compound & case & method & vacuum-aligned highest occupied eigenvalue of the slab in the final state without any gas-phase product [eV] & position of the reacted slab's lowest empty electronic state relative to E$_{vac}$ after release of any product gas [eV] & change in outward dipole moment per cell from the pre-reaction to the post-reaction surface (any gaseous product removed) [e Å] \\
\hline
(101) face of α-cristobalite (SiO$_2$) bearing 4.9 single silanols (≡Si–OH) per square nanometre & reaction O-H* + SiHMe(OEt)2 → O-SiHMe(OEt)* + EtOH (first ligand exchange), in-plane supercell area of 1.63 nm² & r2SCAN+rVV10 & -7.10 & -1.06 & 0.48 \\